DFT results

- La3PI3 (I4_132, no. 214): r2SCAN+rVV10 real permittivity ε′ at 633 nm 1.2, ε″(633 nm) 2.7
- RhTi3C2 (P6_3/mmc, no. 194): r2SCAN real permittivity ε′ at 633 nm -1.2, ε″(633 nm) 24
- Bi3La8AsTe4 (R-3m, no. 166): r2SCAN+rVV10 real permittivity ε′ at 633 nm 8.5, ε″(633 nm) 5.3
- InHf4S8 (R-3m): r2SCAN+rVV10 real permittivity ε′ at 633 nm 7.6, ε″(633 nm) 2.0
- RhNi3Se4 (P-43m, no. 215): r2SCAN real permittivity ε′ at 633 nm -6.3, ε″(633 nm) 12
- FeMnTi2 (P4/mmm, no. 123): r2SCAN real permittivity ε′ at 633 nm 9.9, ε″(633 nm) 23
- InPtBa (C2/m, no. 12): r2SCAN real permittivity ε′ at 633 nm -3.5, ε″(633 nm) 12
- AgNiTi (I4mm, no. 107): r2SCAN real permittivity ε′ at 633 nm 11, ε″(633 nm) 17
- InAgBaGe2 (I-4m2, no. 119): r2SCAN real permittivity ε′ at 633 nm 5.0, ε″(633 nm) 17
- La3Sb2Te (Immm, no. 71): r2SCAN+rVV10 real permittivity ε′ at 633 nm 10, ε″(633 nm) 7.3
- BaMg9Au3 (C2/m): r2SCAN real permittivity ε′ at 633 nm -16, ε″(633 nm) 16
- Al2Cu15Ca2 (R-3m, no. 166): r2SCAN real permittivity ε′ at 633 nm -12, ε″(633 nm) 10
- Sn2Pd6S (P-62m, no. 189): r2SCAN real permittivity ε′ at 633 nm -4.8, ε″(633 nm) 16
- AlNb14Ta (P4/mmm, no. 123): r2SCAN real permittivity ε′ at 633 nm -11, ε″(633 nm) 19
- YB2C2 (I4/mcm, no. 140): r2SCAN real permittivity ε′ at 633 nm 1.4, ε″(633 nm) 4.3
- Zn4Ag2Sr3 (C2/m, no. 12): r2SCAN real permittivity ε′ at 633 nm -12, ε″(633 nm) 8.5